- α-cristobalite SiO2(101) surface with 4.9 single silanol groups per nm², Ge atom (in Cl3GeH2HfO3; bonded to 3 O, and to O of the surface) of the adsorbed product of the step Ge-O-H* + HfCl4 → Ge-O-HfCl3* + HCl (earlier: GeCl4 binds at O-H and loses Cl as HCl, then H2O replaces the grafted group's Cl with OH, releasing HCl (three times)), surface coverage 0.61 nm⁻²: PBEsol ΔSCF on r²SCAN+rVV10 geometries (remark: not checked against measurements; a 3p hole stands in for the 3d one; the product may have lower forms) core-level Ge 3d5/2 binding-energy shift (relative to Ge bonded to 4 Cl in gaseous GeCl4) -1.57 eV
- Si0.5Ge0.5(100)(2×1) surface with one hydrogen atom bonded to each end of every dimer, Ge atom (in Cl3Ge; bonded to 3 Cl, and to Ge of the surface) of reacted GeCl4 (split into Cl3Ge (on Ge) and Cl (on Si)), surface coverage 0.82 nm⁻²: HSE06 ΔSCF on r²SCAN+rVV10 geometries (remark: not checked against measurements; one random arrangement of the alloy; a 3p hole stands in for the 3d one; other products may be lower) core-level Ge 3d5/2 binding-energy shift (relative to Ge bonded to 4 Cl in gaseous GeCl4) -3.50 eV